- Ca2CdWO6 (I4/m), at 6 gigapascals: DFT-PBEsol V/N 12.2 Å3/atom
- SiGe3S4Se4 (Imm2): rVV10 V/N 25.8 Å3/atom
- MgHg3S2Te2 (R3m), biaxially strained by -1% in the (0001) plane: DFT-r2SCAN V/N 29.8 Å3/atom
- MgBiS2I (C2/m): DFT (LDA) V/N 24.7 Å3/atom